DFT results

## Ga2B2P3Sb in P3m1
LDA results
density of states within about 0.4 eV of the Fermi energy: 0.206 states/eV per atom

## Ru2SiGe in Fm-3m, 1 + 1 superlattice
LDA results
bulk modulus B0: 272 GPa

## Ga2VPO8 in P-4, 1 + 1 superlattice
SCAN results
remark: doubtful
hole effective mass (harmonic mean over directions): 6.781 m_e

## ZrTiMn2Co2 in Imm2, 1 + 1 superlattice
r2SCAN results
remark: doubtful: it relaxed to a cell whose proportions differ from the given one's by over 8%
Hill-averaged Poisson ratio: 0.236
longitudinal sound speed in the polycrystalline material: 5.818 km s⁻¹
S-wave velocity of the polycrystalline material: 3.420 km s⁻¹
θD from the mean sound velocity: 464.0 K

## BaCaSi4 in P6/mmm, 2 + 2 superlattice
optPBE-vdW results
density of states within about 0.4 eV of the Fermi energy: 0.520 states/eV per atom

## AgGa3AsPSe2 in Pmm2, 3 + 3 superlattice
PBEsol results
average volume per atom: 22.8 Å3/atom

## ScCoB2 in Amm2
WC results
density of states within about 0.4 eV of the Fermi energy: 0.675 states/eV per atom

## MoRuCo in P63/mmc
MACE-MPA-0 (machine-learned potential) results
average volume per atom: 13.3 Å3/atom

## Ag2ScAlO4 in P2/m, 3 + 3 superlattice
AK13 results
electron effective mass: 0.60 m_e

## W2CoNi in I4/mmm
r2SCAN results
total magnetic moment per atom: 0.27 μB per atom

## Ni3GeTe2, free-standing 2D crystal, two layers, turned 180°, Te over Te
r²SCAN+D3(BJ) results
workfunction: 4.34 eV

## Ti6AgAu in F4_132, 2 + 2 superlattice
PET-OMAD-S (machine-learned potential) results
enthalpy of formation: -0.21 eV per atom

## Nb2Mo2C3 in R3m, 4 + 4 superlattice
PBEsol results
density of states within about 0.4 eV of the Fermi energy: 0.414 states/eV per atom

## Zr4CoIr in I422
PET-OMat-S (machine-learned potential) results
bulk modulus B0: 132 GPa

## LiMgIr4Sn4 in Pmm2, 1 + 1 superlattice
r2SCAN results
average volume per atom: 18.5 Å3/atom

## Sc2Ti2GaGe in P4mm, 1 + 1 superlattice
r2SCAN results
density of states within about 0.4 eV of the Fermi energy: 0.647 states/eV per atom
spin polarization around the Fermi energy: -3.30 %
maximum local spin moment: 0.723 μ_B

## MnCrS4 in P-6m2, 1 + 1 superlattice
rev-vdW-DF2 results
total magnetic moment per atom: 0.17 μB per atom

## BaSrCaIn2Sb4 in P2_1/m, 2 + 2 superlattice
MACE-MPA-0 (machine-learned potential) results
arithmetic mean of the Voigt and Reuss shear moduli: 11.69 GPa
Hill Young's modulus EH: 30.79 GPa
Hill-averaged Poisson ratio: 0.317
longitudinal sound speed in the polycrystalline material: 2.848 km s⁻¹
S-wave velocity of the polycrystalline material: 1.475 km s⁻¹
θD from the mean sound velocity: 152.2 K

## LaRhPdSbAs in P4/nmm
MS2 results
density of states within about 0.4 eV of the Fermi energy: 0.423 states/eV per atom

## CuPtCo2O4 in P2/c, 2 + 2 superlattice
r2SCAN results
average volume per atom: 10.1 Å3/atom

## TaZrInAl in P4mm
rMS-RPBEl results
remark: doubtful: it includes the strain energy of another functional's geometry
enthalpy of formation: -0.21 eV per atom

## AgLaPt2Al2 in P-3m1
PBEsol results
density of states within about 0.4 eV of the Fermi energy: 0.474 states/eV per atom

## V4W2MnFe in Pmm2
SevenNet-0 (machine-learned potential) results
θD from the mean sound velocity: 212.1 K

## V2Ni3Pd3 in Pmmm, 1 + 1 superlattice
r2SCAN results
average bond length from Pd to its 12 closest atoms: 2.639 Å